Computed values

wurtzite ZnO with Ca on 16.7% of the cation sites, stress-free, one quasi-random Zn40Ca8O48 cell, lowest unconstrained path found for polarization reversal in 48 formula units / r2SCAN+rVV10 (remark: not checked against measurements) / switching barrier 47.5 meV per formula unit
(Mg, W)-codoped w-AlN with Mg on 25% and W on 8.33% of cation sites, unstressed, one Al$_{32}$Mg$_{12}$W$_4$N$_{48}$ SQS, uniform polarity inversion across the flat-layer hexagonal state / r2SCAN+rVV10 (remark: not checked against measurements; an electronic state is unsure; a structure has almost no gap, so the k-mesh may be too coarse) / switching barrier 108.3 meV per formula unit / energy of the reversed state relative to the start, with the dopants left in place 23.4 meV per formula unit
polar orthorhombic (Pca21) HfO2 with Ba on 3.12% of the cation sites and Mo on 3.12% of the cation sites, stress-free, one quasi-random Hf30BaMoO64 cell, uniform polarization reversal with oxygen crossing the cation planes, through Pbcm / r2SCAN+rVV10 (remark: not checked against measurements) / switching barrier 147.0 meV per formula unit / energy of the reversed state relative to the start, with the dopants left in place 1.8 meV per formula unit / spontaneous polarization (half the charge switched along c) 68.0 μC/cm²
(Mg, Ti)-codoped w-AlN with Mg on 16.7% and Ti on 16.7% of cation sites, (0001) thin film, in-plane biaxial strain 0%, one Al$_{32}$Mg$_8$Ti$_8$N$_{48}$ quasirandom supercell, homogeneous ferroelectric switching along the path through the planar h-BN-like configuration / DFT (r2SCAN) (remark: not checked against measurements) / switching barrier 262.0 meV per formula unit / energy of the reversed state relative to the start, with the dopants left in place -1.1 meV per formula unit / spontaneous polarization (half the charge switched along c) 124.5 μC/cm²
Ti-alloyed polar Pca2₁ HfO$_2$ with Ti on 6.25% of cation sites, (001) film under +2% biaxial strain, one quasirandom Hf$_{30}$Ti$_2$O$_{64}$ supercell, lowest of the unconstrained polarization-reversal paths found, 32 f.u. reversed / HSE06 on r2SCAN+rVV10 geometries (remark: not checked against measurements; the path passes a structure below both polar states; its saddle is one of uniform reversal) / switching barrier 3.0 meV per formula unit
wurtzite Al0.75Sc0.25N with As on 4.17% of the anion sites, stress-free, one quasi-random Al36Sc12N46As2 cell, lowest unconstrained path found for polarization reversal in 48 formula units / r2SCAN+rVV10 (remark: not checked against measurements) / switching barrier 79.2 meV per formula unit
wurtzite ZnO with Cd on 25% of the cation sites, (0001) film at -1% biaxial strain, one quasi-random Zn36Cd12O48 cell, lowest unconstrained path found for polarization reversal in 48 formula units / DFT (r2SCAN) (remark: not checked against measurements) / switching barrier 60.0 meV per formula unit
polar orthorhombic HfO$_2$ (space group Pca2_1) with 3.12% of the cations replaced by Sc and 3.12% by V, zero external stress, single Hf$_{30}$ScVO$_{64}$ SQS cell, lowest-lying free (unconstrained) switching path found, 32-f.u. cell / DFT (LDA) (remark: not checked against measurements) / switching barrier 52.0 meV per formula unit
polar orthorhombic Hf$_{0.5}$Zr$_{0.5}$O$_2$ (space group Pca2_1) with 3.12% of the cations replaced by Al and 3.12% by P, stress-free, single Hf$_{15}$Zr$_{15}$AlPO$_{64}$ special quasirandom structure, collective polarization reversal through the nonpolar tetragonal intermediate / DFT (r2SCAN) (remark: not checked against measurements; the tetragonal structure is distorted) / switching barrier 51.7 meV per formula unit / energy of the reversed state relative to the start, with the dopants left in place 16.2 meV per formula unit / spontaneous polarization (half the charge switched along c) 42.2 μC/cm²
ferroelectric orthorhombic HfO$_2$ (space group Pca21) with 3.12% of the anion sites occupied by Se, Hf$_{32}$O$_{62}$Se$_2$ cell, zero applied stress, homogeneous P reversal with polar → spacer and spacer → polar layer transformation / DFT (LDA) (remark: not checked against measurements) / switching barrier 141.0 meV per formula unit / energy of the reversed state relative to the start, with the dopants left in place 47.6 meV per formula unit / spontaneous polarization (half the charge switched along c) 61.8 μC/cm²
Ce-alloyed polar Pca2₁ Hf$_{0.5}$Zr$_{0.5}$O$_2$ with Ce on 12.5% of cation sites, (001)-oriented film at -2% epitaxial strain, biaxial, one Hf$_{14}$Zr$_{14}$Ce$_4$O$_{64}$ special quasirandom structure, uniform switching through the t-phase / DFT (LDA) (remark: not checked against measurements) / switching barrier 42.2 meV per formula unit / energy of the reversed state relative to the start, with the dopants left in place 5.4 meV per formula unit / spontaneous polarization (half the charge switched along c) 53.8 μC/cm²
wurtzite AlN with Mg on 16.7% of the cation sites and Hf on 16.7% of the cation sites, (0001) film at -2% biaxial strain, one quasi-random Al32Mg8Hf8N48 cell, uniform polarization reversal through the layered hexagonal structure / HSE06 on r2SCAN+rVV10 geometries (remark: not checked against measurements) / switching barrier 401.1 meV per formula unit
polar orthorhombic (Pca21) HfO2 with Mg on 3.12% of the cation sites and W on 3.12% of the cation sites, stress-free, one quasi-random Hf30MgWO64 cell, uniform polarization reversal through the tetragonal structure / HSE06 on r2SCAN+rVV10 geometries (remark: not checked against measurements; the tetragonal structure is no minimum here, so the path may pass by others) / switching barrier 67.9 meV per formula unit
Pca2₁ Hf$_{0.5}$Zr$_{0.5}$O$_2$ with 3.12% Sr on cation sites, compensated by vacancies on 1.56% of O sites, (001)-oriented film at -3% epitaxial strain, biaxial, one Zr$_{16}$Hf$_{15}$SrO$_{63}$ special quasirandom structure, uniform switching through the t-phase / DFT-PBEsol (remark: not checked against measurements) / switching barrier 53.0 meV per formula unit / energy of the reversed state relative to the start, with the dopants left in place 34.6 meV per formula unit / spontaneous polarization (half the charge switched along c) 56.3 μC/cm²
Se-doped wurtzite Zn$_{0.67}$Mg$_{0.33}$O (4.17% anion substitution), unstressed, one Zn$_{32}$Mg$_{16}$O$_{46}$Se$_2$ SQS, uniform polarity inversion across the flat-layer hexagonal state / DFT (LDA) (remark: not checked against measurements) / switching barrier 82.6 meV per formula unit / energy of the reversed state relative to the start, with the dopants left in place 9.7 meV per formula unit / spontaneous polarization (half the charge switched along c) 81.9 μC/cm²
polar Pca2₁ phase of ZrO$_2$ with 6.25 cat.% Sc and Cl on 3.12% of anion sites, zero stress, single Zr$_{30}$Sc$_2$O$_{62}$Cl$_2$ SQS, homogeneous polarization switching via Pbcm, O ions crossing the cation planes / DFT (r2SCAN) (remark: not checked against measurements) / switching barrier 118.0 meV per formula unit / energy of the reversed state relative to the start, with the dopants left in place 2.0 meV per formula unit / spontaneous polarization (half the charge switched along c) 64.0 μC/cm²
Pca2₁ ZrO$_2$ with 6.25% Lu on cation sites, compensated by vacancies on 1.56% of O sites, (001)-oriented film at -2% epitaxial strain, biaxial, one Zr$_{30}$Lu$_2$O$_{63}$ special quasirandom structure, uniform switching through the t-phase / DFT (r2SCAN) (remark: not checked against measurements) / switching barrier 31.5 meV per formula unit / energy of the reversed state relative to the start, with the dopants left in place 10.3 meV per formula unit / spontaneous polarization (half the charge switched along c) 53.4 μC/cm²
(Zn, Ti)-codoped w-Al$_{0.67}$Sc$_{0.33}$N with Zn on 2.08% and Ti on 2.08% of cation sites, unstressed, one Al$_{30}$Sc$_{16}$TiZnN$_{48}$ SQS, uniform polarity inversion across the flat-layer hexagonal state / DFT (LDA) (remark: not checked against measurements) / switching barrier 37.6 meV per formula unit / energy of the reversed state relative to the start, with the dopants left in place 7.5 meV per formula unit / spontaneous polarization (half the charge switched along c) 106.1 μC/cm²
polar orthorhombic HfO$_2$ (space group Pca2_1) with 6.25% of the cations replaced by Ba and 12.5% by Ta, stress-free, single Hf$_{26}$Ta$_4$Ba$_2$O$_{64}$ special quasirandom structure, collective polarization reversal through the nonpolar tetragonal intermediate / r2SCAN+rVV10 (remark: not checked against measurements; the tetragonal structure is no minimum here, so the path may pass by others) / switching barrier 55.1 meV per formula unit / energy of the reversed state relative to the start, with the dopants left in place -16.7 meV per formula unit / spontaneous polarization (half the charge switched along c) 53.5 μC/cm²
wurtzite GaN with Lu on 33.3% of the cation sites, (0001) film at -3% biaxial strain, one quasi-random Ga32Lu16N48 cell, lowest unconstrained path found for polarization reversal in 48 formula units / HSE06 on r2SCAN+rVV10 geometries (remark: not checked against measurements) / switching barrier 60.7 meV per formula unit
polar orthorhombic HfO$_2$ (space group Pca2_1) with 3.12% of the cations replaced by Sr and 6.25% by Nb, no applied stress, Hf$_{29}$Nb$_2$SrO$_{64}$ quasirandom supercell (one configuration), homogeneous reversal via polar-spacer layer interchange / HSE06 on r2SCAN+rVV10 geometries (remark: not checked against measurements; may be too low, as this method's own top may lie elsewhere; another path to the same state is lower) / switching barrier 34.0 meV per formula unit
Pca2₁ HfO$_2$ with 12.5% Ho on cation sites, compensated by vacancies on 3.12% of O sites, stress-free, single Hf$_{28}$Ho$_4$O$_{62}$ special quasirandom structure, collective polarization reversal through the nonpolar tetragonal intermediate / DFT-PBEsol (remark: not checked against measurements) / switching barrier 37.4 meV per formula unit / energy of the reversed state relative to the start, with the dopants left in place 33.1 meV per formula unit / spontaneous polarization (half the charge switched along c) 38.2 μC/cm²
polar orthorhombic HfO$_2$ (space group Pca2_1) with 6.25% of the cations replaced by Y and 6.25% by Nb, +2% biaxially strained (001) film, disorder represented by a single Hf$_{28}$Y$_2$Nb$_2$O$_{64}$ SQS, concerted polarization flip, polar and spacer layers exchanging roles / HSE06 on r2SCAN+rVV10 geometries (remark: not checked against measurements; the path passes a structure below both polar states; may be too low, as this method's own top may lie elsewhere) / switching barrier 3.5 meV per formula unit
wurtzite Al0.75Sc0.25N with Mg on 8.33% of the cation sites and Si on 8.33% of the cation sites, stress-free, one quasi-random Al28Sc12Si4Mg4N48 cell, uniform polarization reversal through the layered hexagonal structure / DFT-PBEsol (remark: not checked against measurements) / switching barrier 94.9 meV per formula unit / energy of the reversed state relative to the start, with the dopants left in place 12.2 meV per formula unit / spontaneous polarization (half the charge switched along c) 113.7 μC/cm²